Within r2SCAN+rVV10, InSe(0001) [P6̄m2]/cubic CdS(111)B, fit 2 is found to have a work of separation of 0.411 J m-2, a shortest nearest-neighbour distance across the interface of 2.63 Å and an interfacial dipole of -0.256 eV.
TiO₂(110) [P4₂/mnm]/ZnTe(110) was studied in r2SCAN+rVV10, where its work of separation equals 0.199 J m-2, its shortest nearest-neighbour distance across the interface equals 2.15 Å and its interfacial dipole equals -0.300 eV.
Within r2SCAN+rVV10, Sn(100)/NiSi₂(111) is found to have a work of separation of 1.37 J m-2, a shortest nearest-neighbour distance across the interface of 2.72 Å and a Φ(Sn) − Φ(NiSi₂) of -0.465 eV.
Pt(110)/YSi(010) was studied in r2SCAN+rVV10, where its work of separation equals 4.97 J m-2, its shortest nearest-neighbour distance across the interface equals 2.34 Å and its Φ(Pt) − Φ(YSi) equals 2.94 eV.
I-42d CuGaSe2(101) on P41212 TeO2(110) was studied in r2SCAN+rVV10, where its work of separation equals 0.478 J m-2, its shortest nearest-neighbour distance across the interface equals 1.90 Å and its interfacial dipole equals 1.26 eV.
SrHBr(001)/AgInTe₂(001) was studied in r2SCAN+rVV10, where its work of separation equals 0.131 J m-2, its shortest nearest-neighbour distance across the interface equals 3.69 Å and its interfacial dipole equals 0.0294 eV.
Pt(110)/FeB(210), fit 3 was studied in r2SCAN+rVV10, where its work of separation equals 4.13 J m-2, its shortest nearest-neighbour distance across the interface equals 2.09 Å and its Φ(Pt) − Φ(FeB) equals 0.337 eV.
TiSb₂(101)/hexagonal CdSe(101̄0) was studied in r2SCAN+rVV10 (remark: this method failed a lab check: work of separation), where its work of separation equals 0.669 J m-2.
Within r2SCAN+rVV10, Zr(0001)/Li₃Sb(111) (remark: this method failed a lab check: work of separation) is found to have a work of separation of 1.50 J m-2.
GeS(100)/CuInSe₂(110) was studied in r2SCAN+rVV10, where its work of separation equals 0.333 J m-2, its shortest nearest-neighbour distance across the interface equals 2.81 Å and its interfacial dipole equals -0.462 eV.
Within r2SCAN+rVV10, LiZn(111)/NbTe₂(201̄) is found to have a work of separation of 0.914 J m-2, a shortest nearest-neighbour distance across the interface of 2.64 Å and a Φ(LiZn) − Φ(NbTe₂) of -2.08 eV.
Within r2SCAN+rVV10, R-3m Y2C(0001) on Fm-3m Ir(111) is found to have a work of separation of 4.40 J m-2, a shortest nearest-neighbour distance across the interface of 2.75 Å and a Φ(Y₂C) − Φ(Ir) of -1.59 eV.
CoSn₂(110)/Cu(100), fit 4 was studied in r2SCAN+rVV10, where its work of separation equals 2.17 J m-2, its shortest nearest-neighbour distance across the interface equals 2.42 Å and its Φ(CoSn₂) − Φ(Cu) equals -0.0944 eV.
Within r2SCAN+rVV10, GaSb(110)/BaZrO₃(110), fit 4 is found to have a work of separation of 0.707 J m-2, a shortest nearest-neighbour distance across the interface of 1.90 Å and an interfacial dipole of 1.47 eV.
TiAlN₂(001) [rock salt (100)]/Gd₃GaO₆(110) was studied in r2SCAN+rVV10 (remark: this method failed a lab check: work of separation), where its work of separation equals 1.56 J m-2.
Within r2SCAN+rVV10, Au(100)/CrN(100) (remark: this method failed a lab check: work of separation) is found to have a work of separation of 1.74 J m-2.
La₂Zr₂O₇(110)/Cu₂O(110) was studied in r2SCAN+rVV10, where its work of separation equals 1.19 J m-2, its shortest nearest-neighbour distance across the interface equals 1.77 Å and its interfacial dipole equals -1.29 eV.
GaP(110)/GdTaO₄(010), fit 2 was studied in r2SCAN+rVV10, where its work of separation equals 0.561 J m-2, its shortest nearest-neighbour distance across the interface equals 2.05 Å and its interfacial dipole equals 0.827 eV.
Cs₂S₃(110)/GaAs(111)A, fit 3 was studied in r2SCAN+rVV10, where its work of separation equals 0.450 J m-2, its shortest nearest-neighbour distance across the interface equals 2.41 Å and its interfacial dipole equals -1.49 eV.
Within r2SCAN+rVV10, Al(111)/K₂SO₄(001) (remark: this method failed a lab check: work of separation) is found to have a work of separation of 0.299 J m-2.
Within r2SCAN+rVV10, Sc₂C(101̄0)/SrCuAs(112̄0), fit 3 (remark: this method failed a lab check: work of separation) is found to have a work of separation of 1.78 J m-2.
Within r2SCAN+rVV10, R-3c Al2O3(01-12) on Fm-3m K2SnCl6(100) is found to have a work of separation of 0.451 J m-2, a shortest nearest-neighbour distance across the interface of 2.58 Å and an interfacial dipole of 3.01 eV.
Sb(0001) on MoC(101̄0) was studied in r2SCAN+rVV10, where its work of separation equals 1.06 J m-2, its Wad (capped at 2γ_metal) equals 0.601 J m-2, its Young's contact angle equals 0 degrees and its interface spacing equals 1.98 Å.
Within r2SCAN+rVV10, Zn₂PN₃(100)/CdF₂(110) is found to have a work of separation of 1.30 J m-2, a shortest nearest-neighbour distance across the interface of 1.95 Å and an interfacial dipole of 0.00821 eV.